{"formula": "Sr2N2I", "sg": "P-1", "xc": "BEEF-vdW", "density of electronic states g(E) within roughly 0.4 eV on either side of the Fermi level [states/eV per atom]": 0.423}
{"formula": "WMoSi2", "sg": "P4mm", "case": "neutral tungsten-on-silicon antisite defect (next to 2 Mo, 8 Si and 4 W), 32-atom simulation cell", "xc": "r2SCAN+SOC", "density of electronic states g(E) within roughly 0.4 eV on either side of the Fermi level [states/eV per atom]": 0.359}
{"formula": "C15 TiCr2", "xc": "optB88-vdW", "density of electronic states g(E) within roughly 0.4 eV on either side of the Fermi level [states/eV per atom]": 0.685}
{"formula": "Pd2Cu3Ga8", "sg": "Cmmm", "xc": "r2SCAN", "density of electronic states g(E) within roughly 0.4 eV on either side of the Fermi level [states/eV per atom]": 0.298}
{"formula": "WMo5Al2", "sg": "P-4m2", "case": "neutral molybdenum-on-aluminum antisite defect, 32-atom simulation cell", "xc": "HSE06", "density of electronic states g(E) within roughly 0.4 eV on either side of the Fermi level [states/eV per atom]": 0.415}
{"formula": "Sc4C2SbAs", "sg": "Amm2", "xc": "r2SCAN", "density of electronic states g(E) within roughly 0.4 eV on either side of the Fermi level [states/eV per atom]": 0.256}
{"formula": "NbWCN", "sg": "Cm", "case": "neutral nitrogen vacancy (next to 1 Nb and 5 W), 24-atom simulation cell", "xc": "HSE06", "density of electronic states g(E) within roughly 0.4 eV on either side of the Fermi level [states/eV per atom]": 0.224}
{"formula": "TiMo3S5Se3", "sg": "P3m1", "xc": "MS-B86bl", "density of electronic states g(E) within roughly 0.4 eV on either side of the Fermi level [states/eV per atom]": 0.129}
{"formula": "La4Cu3S4O4", "sg": "Fmm2", "case": "neutral copper vacancy (site 2 of 2), 30-atom simulation cell", "xc": "HSE06", "remark": "doubtful: the run may have ended in a false, metastable or unconverged electronic or spin state", "density of electronic states g(E) within roughly 0.4 eV on either side of the Fermi level [states/eV per atom]": 0.339}
{"formula": "CaHfPd6", "sg": "P4/mmm", "case": "Ba substituting for Ca, 1 in 4", "xc": "SG4", "density of electronic states g(E) within roughly 0.4 eV on either side of the Fermi level [states/eV per atom]": 0.577}
{"formula": "VSnS4", "sg": "P2/c", "case": "neutral sulfur vacancy (next to 2 Sn and 1 V), 24-atom simulation cell", "xc": "TASK", "density of electronic states g(E) within roughly 0.4 eV on either side of the Fermi level [states/eV per atom]": 0.271, "near-EF spin polarization [%]": 99.67, "net spin magnetization integrated over the cell [μ_B]": 6, "maximum spin magnetic moment on a single atom [μ_B]": 1.889}
{"formula": "Sr3Cu2O7", "sg": "I4/mmm", "xc": "TM", "density of electronic states g(E) within roughly 0.4 eV on either side of the Fermi level [states/eV per atom]": 0.531}
{"formula": "In3SbTe6", "sg": "Pm", "xc": "rev-vdW-DF2", "density of electronic states g(E) within roughly 0.4 eV on either side of the Fermi level [states/eV per atom]": 0.369, "mixing energy relative to In2Te3 and Sb2Te3 in the R-3m structure [meV/atom]": -1.532}
{"formula": "Sc6RuIr4", "sg": "Immm", "xc": "BEEF-vdW", "density of electronic states g(E) within roughly 0.4 eV on either side of the Fermi level [states/eV per atom]": 0.472, "mixing energy relative to Sc6Ir5 and Sc6Ru5 in the Immm structure [meV/atom]": -8.514}
{"formula": "La4SbAs2Te", "sg": "P2/m", "xc": "PBEsol", "density of electronic states g(E) within roughly 0.4 eV on either side of the Fermi level [states/eV per atom]": 0.316}
{"formula": "Sn2GeSi2", "sg": "C2/m", "xc": "HSE06", "remark": "doubtful", "density of electronic states g(E) within roughly 0.4 eV on either side of the Fermi level [states/eV per atom]": 0.092}